Computed values

the gas-phase dissociative ionization e⁻ + BH(NH3) → B(NH3) + H⁺ + 2 e⁻ was studied in CCSD(T)//ωB97X-D3(BJ) (remark: not checked against measurements; a ground state's spin is unsure; spin-contaminated), where its minimum energy thermochemically required for the reaction at 0 K equals 17.14 eV.
An O atom (bonded to 2 Ga and 1 Zn; 3.40 Å from the defect) at interstitial H (charge -1; as H on metal; nearest metals Ga at 1.6 Å, Zn at 2.5 Å, Zn at 2.8 Å, Ga at 3.1 Å and Ga at 3.2 Å) in a-InGaZnO4 (cooling rate 270 K/ps) was studied in HSE06 on r2SCAN geometries (remark: such values missed their lab check; a learned potential made the glass; usually not the lowest form at this charge), where its nuclear quadrupole coupling constant C_Q of ¹⁷O equals 6.19 MHz.
the gas-phase dissociative ionization e⁻ + AlMe2(iBu) → AlMe2⁺ + iBu + 2 e⁻ was studied in PBE0-D3(BJ)//ωB97X-D3(BJ) (remark: not checked against measurements), where its minimum energy thermochemically required for the reaction at 0 K equals 9.39 eV.
Within r2SCAN molecular dynamics, the recoil ejection of SiF from the surface of H-terminated Si(111) (initially one H per surface Si) with 7.8 H atoms per nm² replaced by F (single 7.607 eV recoil event, entire SiF fragment knocked perpendicularly away from the surface, initially held by 3 Si–Si bonds with its Si atom 1.61 Å lower than the highest atom, lateral cell area 1.15 nm², 0 K) is found to have an E_kin,⊥(SiF) at t = 9.45 fs of 6.70 eV, an E_kin,⊥(SiF) at t = 20.08 fs of 4.58 eV, an E_kin,⊥(SiF) at t = 33.8 fs of 2.56 eV, an E_kin,⊥(SiF) at t = 50.38 fs of 1.90 eV, an E_kin,⊥(SiF) at t = 68.99 fs of 1.46 eV and an E_kin,⊥(SiF) at t = 91.88 fs of 1.11 eV.
the dissociation of adsorbed SiH4 into adsorbed SiH3 and H on Cl-precovered Rh(111) (7.0 Cl atoms per nm²) (simulation cell of 1.01 nm² in the surface plane) was studied in RPBE//rev-vdW-DF2 (remark: an adsorbed state may be short-lived; it may split as it lands), where its forward barrier Ea,fwd, referenced to the adsorbed reactant equals 0.05 eV.
The band of the N-H stretch of hydrogen-bonded NH bonded to Hf and Si (one mode per cell) at the reacting site after the step N-H* + Hf(MeCp)2Me(OMe) → N-Hf(MeCp)2(OMe)* + CH4 on (0001)-oriented β-Si3N4 with 6.0 NH2 and 6.0 NH surface species per nm² (lateral cell size 1.5 nm²) was studied in GGA-PBEsol (remark: not checked against measurements; the product may have lower forms), where its integrated IR absorption intensity per cell, polarised along the surface normal equals 79 km/mol.
Within PBE0-D3(BJ)/SMD//B3LYP-D4, the aq. reaction producing InCl3(H2O) + SbH3 from HCl + InCl2(SbH2)(H2O) (1 M in pure H2O, no dissociation, no explicit solvent waters) (remark: checked against only a few measurements) is found to have a ΔG of reaction (25 °C) of -6.0 kJ mol⁻¹.
An O atom (bonded to 1 In, 1 Ga and 1 Zn; 2.40 Å from the defect) at interstitial H (charge -1; as H on metal; nearest metals Zn at 1.7 Å, Ga at 1.7 Å, Zn at 2.3 Å, Zn at 2.7 Å and Ga at 3.1 Å) in amorphous indium gallium zinc oxide with an atomic ratio of In:Ga:Zn = 4:1:1 was studied in r²SCAN (remark: not checked against measurements; a learned potential made the glass; usually not the lowest form at this charge; without the cell's charged background, about 0.2 eV higher per unit of positive charge; with the core hole its sign may differ), where its ΔEB(O 1s, initial state) with respect to the pristine-film O average equals -0.24 eV and its initial-state O 1s core-level binding energy shift relative to the same atom in the defect-free structure equals -0.39 eV.
Within HSE06 ΔSCF on r2SCAN+rVV10 geometries, a surface O atom (bonded to Si, and to Hf of the adsorbate; 0.3 Å below the adsorbate-free surface's top heavy atom) beside the adsorbed product of the step O-Hf(NEtMe)3* → O-Hf(NEtMe)(NMeCHMe)* + HNEtMe (earlier: Hf(NEtMe)4 binds at O-H and loses NEtMe as HNEtMe) on α-cristobalite SiO2(101) with 4.9 single silanols per nm² (coverage 0.61 per nm²) (remark: its lab check passed, but had no case like this; the product may have lower forms) is found to have an O 1s core-electron binding energy (CEBE) from the adsorbate-free substrate's vacuum level on a scale anchored to one measured line of 536.29 eV and a ΔEB(O 1s) relative to the substrate line of -1.66 eV.
Within HSE, a hydrogen interstitial defect adjacent to aluminum replacing hafnium in baddeleyite-type hafnium dioxide (charge +1, spin 1/2, about C1 symmetry, nucleus: Al with 6 O at 1.87 to 2.18 Å, part of the defect, 2.93 Å from the atom with the most spin) (remark: a lower, rearranged state exists) is found to have a ²⁷Al quadrupolar coupling constant of 6.97 MHz, a quadrupole asymmetry parameter of 0.22, a Voronoi spin population of the atom of -0.003 electrons, a local p-channel spin population (PAW-sphere projection) of -0.001 electrons and a d-projected spin magnetization within the atom's PAW sphere of -0.001 electrons.
heavily As-doped Si3Ge (P-4m2) with 2.08% substitution on the Ge sublattice (2.5×10²⁰ cm⁻³) (neutral dopants arranged periodically in an ordered alloy, fixed undoped r2SCAN cell, without spin-orbit interaction) was studied in LAK on r2SCAN geometries (remark: the same calculation in HSE06 missed its lab check), where its optical effective mass of the undoped host in the rigid-band approximation at the same electron concentration equals 0.450 m_0 and its bare plasma energy for the same number of electrons in the rigid bands of the undoped host equals 0.877 eV.
Within dielectric-dependent range-separated hybrid r2SCAN, h-BN (monolayer, freestanding) with C_B and an adjacent H adatom (remark: the same atoms are lower as another defect; such values missed their lab check) is found to have an E(0/2+) - E_VBM of 0.66 eV and a CTL (+2/0) w.r.t. vacuum of -7.18 eV.